| Compound | Theory | Remark | Result |
|---|---|---|---|
| Al0.3125Ga0.6875As/Ge on GaAs0.625P0.375(110) | HSE06 + spin-orbit coupling | this method failed a lab check: barrier for electrons | barrier height for electrons going from Al<sub>0.3125</sub>Ga<sub>0.6875</sub>As to Ge -0.317 eV |
| interface of Cd<sub>0.8125</sub>Zn<sub>0.1875</sub>Se with Mg<sub>0.625</sub>Zn<sub>0.375</sub>Se on Zn<sub>0.375</sub>Cd<sub>0.625</sub>Se(001) | HSE06 + spin-orbit coupling | - | barrier height for electrons going from Cd0.8125Zn0.1875Se to Mg0.625Zn0.375Se 0.918 eV; barrier height for holes going from Cd0.8125Zn0.1875Se to Mg0.625Zn0.375Se 0.460 eV; computed band gap E<sub>g</sub> of Cd0.8125Zn0.1875Se 1.47 eV; computed band gap E<sub>g</sub> of Mg0.625Zn0.375Se 2.85 eV |
| interface of In<sub>0.3125</sub>Ga<sub>0.6875</sub>As<sub>0.5625</sub>Sb<sub>0.4375</sub> with Ga<sub>0.0625</sub>Al<sub>0.9375</sub>As on In<sub>0.25</sub>Al<sub>0.75</sub>As(001) | HSE06 + spin-orbit coupling | - | barrier height for electrons going from In0.3125Ga0.6875As0.5625Sb0.4375 to Ga0.0625Al0.9375As 0.241 eV; barrier height for holes going from In0.3125Ga0.6875As0.5625Sb0.4375 to Ga0.0625Al0.9375As 1.11 eV; computed band gap E<sub>g</sub> of In<sub>0.3125</sub>Ga<sub>0.6875</sub>As<sub>0.5625</sub>Sb<sub>0.4375</sub> 0.466 eV; computed band gap E<sub>g</sub> of Ga0.0625Al0.9375As 1.82 eV |
| In0.9375Ga0.0625As/AlAs0.75Sb0.25 on In0.75Al0.25As(001) | HSE06 + spin-orbit coupling | - | barrier height for electrons going from In<sub>0.9375</sub>Ga<sub>0.0625</sub>As to AlAs<sub>0.75</sub>Sb<sub>0.25</sub> 0.889 eV; barrier height for holes going from In<sub>0.9375</sub>Ga<sub>0.0625</sub>As to AlAs<sub>0.75</sub>Sb<sub>0.25</sub> 0.144 eV; computed band gap E<sub>g</sub> of In<sub>0.9375</sub>Ga<sub>0.0625</sub>As 0.333 eV; computed band gap E<sub>g</sub> of AlAs<sub>0.75</sub>Sb<sub>0.25</sub> 1.37 eV |
| interface of Al<sub>0.5</sub>In<sub>0.5</sub>As with GaSb<sub>0.125</sub>As<sub>0.875</sub> on InP(001) | HSE06 + spin-orbit coupling | - | barrier height for electrons going from Al0.5In0.5As to GaSb0.125As0.875 -0.316 eV; barrier height for holes going from Al0.5In0.5As to GaSb0.125As0.875 -0.545 eV; computed band gap E<sub>g</sub> of Al0.5In0.5As 1.43 eV; computed band gap E<sub>g</sub> of GaSb0.125As0.875 0.569 eV |
| Si0.8125Ge0.1875/Si0.6875Ge0.3125 on Si0.75Ge0.25(001) | HSE06 + spin-orbit coupling | - | barrier height for electrons going from Si<sub>0.8125</sub>Ge<sub>0.1875</sub> to Si<sub>0.6875</sub>Ge<sub>0.3125</sub> 0.108 eV; barrier height for holes going from Si<sub>0.8125</sub>Ge<sub>0.1875</sub> to Si<sub>0.6875</sub>Ge<sub>0.3125</sub> -0.106 eV; computed band gap E<sub>g</sub> of Si<sub>0.8125</sub>Ge<sub>0.1875</sub> 1.01 eV; computed band gap E<sub>g</sub> of Si<sub>0.6875</sub>Ge<sub>0.3125</sub> 1.01 eV |
| interface of In<sub>0.5</sub>Al<sub>0.1875</sub>Ga<sub>0.3125</sub>As with In<sub>0.1875</sub>Al<sub>0.8125</sub>As<sub>0.75</sub>Sb<sub>0.25</sub> on InP(001) | HSE06 + spin-orbit coupling | - | barrier height for electrons going from In<sub>0.5</sub>Al<sub>0.1875</sub>Ga<sub>0.3125</sub>As to In<sub>0.1875</sub>Al<sub>0.8125</sub>As<sub>0.75</sub>Sb<sub>0.25</sub> 0.706 eV; barrier height for holes going from In<sub>0.5</sub>Al<sub>0.1875</sub>Ga<sub>0.3125</sub>As to In<sub>0.1875</sub>Al<sub>0.8125</sub>As<sub>0.75</sub>Sb<sub>0.25</sub> -0.00571 eV; computed band gap E<sub>g</sub> of In<sub>0.5</sub>Al<sub>0.1875</sub>Ga<sub>0.3125</sub>As 0.931 eV; computed band gap E<sub>g</sub> of In<sub>0.1875</sub>Al<sub>0.8125</sub>As<sub>0.75</sub>Sb<sub>0.25</sub> 1.63 eV |
| interface of In<sub>0.75</sub>Al<sub>0.125</sub>Ga<sub>0.125</sub>As with In<sub>0.25</sub>Al<sub>0.75</sub>As<sub>0.75</sub>Sb<sub>0.25</sub> on In<sub>0.625</sub>Al<sub>0.375</sub>As(001) | HSE06 + spin-orbit coupling | - | barrier height for electrons going from In<sub>0.75</sub>Al<sub>0.125</sub>Ga<sub>0.125</sub>As to In<sub>0.25</sub>Al<sub>0.75</sub>As<sub>0.75</sub>Sb<sub>0.25</sub> 0.866 eV; barrier height for holes going from In<sub>0.75</sub>Al<sub>0.125</sub>Ga<sub>0.125</sub>As to In<sub>0.25</sub>Al<sub>0.75</sub>As<sub>0.75</sub>Sb<sub>0.25</sub> 0.0277 eV; computed band gap E<sub>g</sub> of In<sub>0.75</sub>Al<sub>0.125</sub>Ga<sub>0.125</sub>As 0.637 eV; computed band gap E<sub>g</sub> of In<sub>0.25</sub>Al<sub>0.75</sub>As<sub>0.75</sub>Sb<sub>0.25</sub> 1.53 eV |
| Zn0.4375Cd0.5625Se/Zn0.125Mg0.875Se on InP(001) | HSE06 + spin-orbit coupling | - | barrier height for electrons going from Zn<sub>0.4375</sub>Cd<sub>0.5625</sub>Se to Zn<sub>0.125</sub>Mg<sub>0.875</sub>Se 0.872 eV; barrier height for holes going from Zn<sub>0.4375</sub>Cd<sub>0.5625</sub>Se to Zn<sub>0.125</sub>Mg<sub>0.875</sub>Se 0.739 eV; computed band gap E<sub>g</sub> of Zn<sub>0.4375</sub>Cd<sub>0.5625</sub>Se 1.68 eV; computed band gap E<sub>g</sub> of Zn<sub>0.125</sub>Mg<sub>0.875</sub>Se 3.30 eV |
| interface of Ga<sub>0.75</sub>In<sub>0.25</sub>N with GaN on GaN(0001) | HSE06 + spin-orbit coupling | - | barrier height for electrons going from Ga0.75In0.25N to GaN 0.656 eV; computed band gap E<sub>g</sub> of Ga0.75In0.25N 2.30 eV; computed band gap E<sub>g</sub> of GaN 3.22 eV |
| interface of Cd<sub>0.5625</sub>Zn<sub>0.4375</sub>Se with ZnTe on InP(001) | HSE06 + spin-orbit coupling | - | barrier height for electrons going from Cd0.5625Zn0.4375Se to ZnTe 1.32 eV; barrier height for holes going from Cd0.5625Zn0.4375Se to ZnTe -0.982 eV; computed band gap E<sub>g</sub> of Cd0.5625Zn0.4375Se 1.68 eV; computed band gap E<sub>g</sub> of ZnTe 2.02 eV |
| interface of Si<sub>0.25</sub>Ge<sub>0.71875</sub>Sn<sub>0.03125</sub> with Si on Si(110) | HSE06 + spin-orbit coupling | - | barrier height for electrons going from Si<sub>0.25</sub>Ge<sub>0.71875</sub>Sn<sub>0.03125</sub> to Si -0.0136 eV; barrier height for holes going from Si<sub>0.25</sub>Ge<sub>0.71875</sub>Sn<sub>0.03125</sub> to Si 0.906 eV; computed band gap E<sub>g</sub> of Si<sub>0.25</sub>Ge<sub>0.71875</sub>Sn<sub>0.03125</sub> 0.230 eV; computed band gap E<sub>g</sub> of Si 1.12 eV |
| interface of Ga<sub>0.6875</sub>In<sub>0.3125</sub>As with Al<sub>0.625</sub>Ga<sub>0.375</sub>As<sub>0.5</sub>Sb<sub>0.5</sub> on In<sub>0.375</sub>Al<sub>0.625</sub>As(001) | HSE06 + spin-orbit coupling | - | barrier height for electrons going from Ga0.6875In0.3125As to Al0.625Ga0.375As0.5Sb0.5 0.904 eV; barrier height for holes going from Ga0.6875In0.3125As to Al0.625Ga0.375As0.5Sb0.5 -0.143 eV; computed band gap E<sub>g</sub> of Ga0.6875In0.3125As 0.719 eV; computed band gap E<sub>g</sub> of Al<sub>0.625</sub>Ga<sub>0.375</sub>As<sub>0.5</sub>Sb<sub>0.5</sub> 1.48 eV |
| Zn0.5Cd0.5Se0.5Te0.5/MgSe0.625Te0.375 on GaSb(110) | HSE06 + spin-orbit coupling | - | barrier height for electrons going from Zn<sub>0.5</sub>Cd<sub>0.5</sub>Se<sub>0.5</sub>Te<sub>0.5</sub> to MgSe<sub>0.625</sub>Te<sub>0.375</sub> 0.732 eV; barrier height for holes going from Zn<sub>0.5</sub>Cd<sub>0.5</sub>Se<sub>0.5</sub>Te<sub>0.5</sub> to MgSe<sub>0.625</sub>Te<sub>0.375</sub> 0.668 eV; computed band gap E<sub>g</sub> of Zn<sub>0.5</sub>Cd<sub>0.5</sub>Se<sub>0.5</sub>Te<sub>0.5</sub> 1.44 eV; computed band gap E<sub>g</sub> of MgSe<sub>0.625</sub>Te<sub>0.375</sub> 2.84 eV |
| interface of InAs with In<sub>0.25</sub>Al<sub>0.75</sub>As<sub>0.3125</sub>Sb<sub>0.6875</sub> on In<sub>0.75</sub>Al<sub>0.25</sub>As(110) | HSE06 + spin-orbit coupling | - | barrier height for electrons going from InAs to In<sub>0.25</sub>Al<sub>0.75</sub>As<sub>0.3125</sub>Sb<sub>0.6875</sub> 1.05 eV; barrier height for holes going from InAs to In<sub>0.25</sub>Al<sub>0.75</sub>As<sub>0.3125</sub>Sb<sub>0.6875</sub> -0.222 eV; computed band gap E<sub>g</sub> of InAs 0.361 eV; computed band gap E<sub>g</sub> of In<sub>0.25</sub>Al<sub>0.75</sub>As<sub>0.3125</sub>Sb<sub>0.6875</sub> 1.19 eV |
| interface of Ga0.375Al0.625N with Ga0.9375In0.0625N on Ga0.375Al0.625N(0001) | HSE06 + spin-orbit coupling | - | barrier height for electrons going from Ga0.375Al0.625N to Ga0.9375In0.0625N -0.964 eV; computed band gap E<sub>g</sub> of Ga0.375Al0.625N 4.61 eV; computed band gap E<sub>g</sub> of Ga0.9375In0.0625N 3.00 eV |